{"compound": "monoclinic lithium triniobate", "space_group": "No. 14", "system": "temperature: 300", "method": "Boltzmann equation in the hybrid HSE06", "orientationally averaged κph at T = 300 K from the BTE with HSE06 force constants [W/m-K]": 2.44, "smallest principal value of the HSE06 BTE lattice thermal conductivity tensor at 300 K [W/m-K]": 1.97, "κL anisotropy (max/min) at 300 K from the HSE06 phonon BTE": 1.56, "average fractional linewidth Γ/ω at T = 300 K from the HSE06 phonon BTE [%]": 4.12, "ratio of coherences' conductivity κC to total lattice thermal conductivity at 300 K (Boltzmann equation, HSE06) [%]": 30.15}
{"compound": "NaCl-type barium monoxide", "method": "r2SCAN", "net magnetic moment μ [μ_B/atom]": 0.00}
{"compound": "tetragonal RbNb4O5F", "space_group": "No. 123", "method": "r²SCAN, from the Fermi surface", "average plasma frequency ωp [eV]": 2.57}
{"compound": "pyrite-type copper diselenide", "method": "linear response in r²SCAN", "λe-ph": 0.61}
{"compound": "rhombohedral Cu4Zn3Ga2", "space_group": "No. 166", "method": "r2SCAN", "shear modulus [GPa]": 36, "Young's modulus (Y) [GPa]": 96}
{"compound": "monoclinic InZr2Te4", "space_group": "No. 12", "method": "r²SCAN, for the best-conducting or the mean polarisation", "first plasmon energy Ep (best-conducting or mean polarisation) [eV]": 0.73}
{"compound": "orthorhombic CuNi3O6", "space_group": "No. 65", "method": "r2SCAN", "remark": "only rough, in a semimetal", "intermediate principal plasma energy normalized to the largest": 0.94}
{"compound": "tetragonal BaMg4Tl2", "space_group": "No. 136", "method": "r2SCAN", "cell volume per atom [Å³ per atom]": 27.6}
{"compound": "perovskite CaMoO3", "method": "r²SCAN+U", "calculated Kane energy EP of the lowest direct interband transition [eV]": 0.00, "calculated offset of the absorption edge above Eg [eV]": 0.22, "birefringence at 589 nm": 0.358, "n(589 nm)": 1.51}
{"compound": "cubic zinc polonide", "space_group": "No. 216", "method": "r²SCAN+rVV10", "shear modulus [GPa]": 20, "Young's modulus (Y) [GPa]": 52}
{"compound": "(11-26)-oriented rhombohedral TiNb4Mo3 surface", "space_group": "No. 166", "method": "PBEsol", "surface energy σ [J/m2]": 2.93}
{"compound": "(11-28)-oriented hexagonal Sr4Cd3Si5 surface", "space_group": "No. 187", "method": "r2SCAN", "surface energy σ [J/m2]": 0.76}
{"compound": "BaNi2Cu3", "space_group": "P6/mmm", "method": "r2SCAN", "shear modulus [GPa]": 39, "Young's modulus (Y) [GPa]": 104}
{"compound": "rhombohedral MgScTi(PO4)3", "space_group": "No. 161", "method": "r²SCAN+U", "net magnetic moment μ [μ_B/atom]": 0.00}
{"compound": "orthorhombic Cs7O2I3", "space_group": "No. 65", "method": "r²SCAN+rVV10, without spin-orbit coupling, over all directions", "electron band mass [m_0]": 0.47}
{"compound": "LiCd2InSe4", "space_group": "Cm", "method": "r2SCAN", "bulk elastic modulus [GPa]": 41}
{"compound": "tetragonal SrPd2As2", "space_group": "No. 139", "system": "gap: HSE06, wavelength: 248, period: 100, width: 30, height: 150", "method": "PBEsol, with independent particles", "film RI at 248 nm": 2.15, "film k at 248 nm": 1.57}
{"compound": "Hf4TiC5", "space_group": "I4/m", "method": "r²SCAN, intrinsic part, bands filled at 300 K", "r²SCAN intrinsic SHC for a spin current polarized along its flow direction [ħ/e S/cm]": 15, "intrinsic spin Hall conductivity calculated with r²SCAN [ħ/e S/cm]": -427}
{"compound": "BaMg2S3", "space_group": "Immm", "method": "r²SCAN+rVV10", "ρ [g/cm3]": 3.41, "decomposition energy (negative if stable) [meV/atom]": 25, "cohesion energy [eV atom⁻¹]": 4.44}
{"compound": "hexagonal Ti8Al4C3O", "space_group": "No. 194", "method": "r2SCAN", "ρ [g/cm3]": 4.16, "decomposition energy (negative if stable) [meV/atom]": -8, "cohesion energy [eV atom⁻¹]": 5.87, "density of states at the Fermi energy [per eV per atom]": 0.44}
{"compound": "SbS2", "space_group": "C2/m", "method": "strained cells' levels (r²SCAN, without spin-orbit coupling)", "deformation potential constant for holes [eV]": 1.9}
{"compound": "tetragonal Ag2WSe4", "space_group": "No. 121", "method": "a thermal average over PBEsol's bands (fitted to HSE06's, with spin-orbit coupling)", "electron conductivity mass m*c from the HSE06 band structure [m_0]": 0.582}
{"compound": "Cu3PSe4", "space_group": "I-42m", "system": "temperature: 300", "method": "Boltzmann equation in r²SCAN", "directionally averaged lattice contribution to the thermal conductivity at 300 K (DFT, r2SCAN) [W/m-K]": 3.24, "300 K lattice thermal conductivity (LTC) in the lowest-κ direction from r2SCAN Boltzmann transport calculations [W/m-K]": 3.13, "ratio of κL in the most conductive direction to that in the least conductive at 300 K (Boltzmann transport, r²SCAN)": 1.05, "mean fractional phonon linewidth at T = 300 K from r²SCAN Boltzmann transport calculations [%]": 3.87, "ratio of coherence conductivity κc to total lattice thermal conductivity κL at 300 K (BTE with the r2SCAN functional) [%]": 3.84}
{"compound": "hexagonal Y4InN3", "space_group": "No. 194", "method": "r2SCAN", "phonon MFP at 50% of cumulative κL at 300 K from the Boltzmann transport equation with r2SCAN [nm]": 16.1, "four-phonon contribution to the total scattering rate of heat-carrying phonons at 300 K (BTE, r2SCAN) [%]": 5.0}
{"compound": "monoclinic palladium(II) selenate", "space_group": "No. 15", "method": "r²SCAN+U", "cell volume per atom [Å³ per atom]": 15.4}
{"compound": "cubic Cd2Sn3O8", "space_group": "No. 212", "method": "r²SCAN, without spin-orbit coupling, averaged at 300 K, over all directions", "⟨mh*⟩ [m_0]": 7.01}
{"compound": "(01-12)-oriented rhombohedral ZrFe3 surface", "space_group": "No. 166", "method": "r2SCAN", "work function [eV]": 3.88}
{"compound": "orthorhombic antimony(III) sulfide", "space_group": "No. 62", "method": "r²SCAN with spin-orbit coupling", "valence-band-edge spin splitting calculated with r²SCAN [meV]": 0.000, "r²SCAN linear spin-splitting constant α_VBM [eV Å]": 0.00, "proportion of Rashba-type spin texture at the VB edge calculated with r²SCAN [%]": 0.00, "CB-edge spin splitting Δc from r2SCAN [meV]": 0.000, "linear spin-splitting coefficient at the conduction band minimum (r2SCAN) [eV Å]": 0.00}
{"compound": "BaAu2SiS4", "space_group": "I222", "method": "HSE06", "calculated electronic band gap [eV]": 1.92}
{"compound": "monoclinic ScIn2Cl5", "space_group": "No. 15", "method": "r²SCAN+rVV10", "ρ [g/cm3]": 3.53, "decomposition energy (negative if stable) [meV/atom]": 1, "cohesion energy [eV atom⁻¹]": 3.75}
{"compound": "tetragonal TiV2N", "space_group": "No. 129", "method": "G₀W₀@r²SCAN", "inelastic lifetime τ of 2 eV electrons in the G0W0 approximation [fs]": 5.3, "electron inelastic mean free path λ at 2 eV in the G0W0 approximation [nm]": 0.9, "electron inelastic mean free path λ at 5 eV in the G0W0 approximation [nm]": 0.33, "G0W0 quasiparticle lifetime of holes 2 eV below the Fermi level [fs]": 3.8, "inelastic scattering length of holes at 2 eV in the G0W0 approximation [nm]": 0.7}
{"compound": "(110)-oriented orthorhombic Ba5Bi2O2 surface", "space_group": "No. 46", "method": "r2SCAN", "surface energy σ [J/m2]": 0.48}